rubidium lithium actinium antimonide RbLi2AcSb2 (C2/m, monoclinic) by GGA-PBEsol → compression modulus 25 GPa
Mo-Rh-Cu compound MoRh2Cu (I4/mmm, tetragonal) by GGA-PBEsol → compression modulus 270 GPa
hafnium niobium aluminum carbide Hf4Nb2Al3C3 (C2/c, monoclinic) by PET-OMAD-S (machine-learned potential) → compression modulus 138 GPa
strontium calcium copper arsenide SrCaCu2As2 (P-3m1, trigonal) by SevenNet-0 (machine-learned potential) → compression modulus 59 GPa